Simulation summary

1. Sn2KRbAs2 (P3m1): r²SCAN+rVV10 mean Bader basin volume (Rb) 29.6 Å³, mean Bader basin volume (K) 22.9 Å³, mean Bader basin volume (Sn) 35.3 Å³, mean Bader basin volume (As) 34.4 Å³
2. RbBe2PH2 (Cmcm): r²SCAN nearest neighbours (Be–H) 1.52 Å, nearest neighbours (Be–P) 2.16 Å, nearest neighbours (Rb–H) 3.13 Å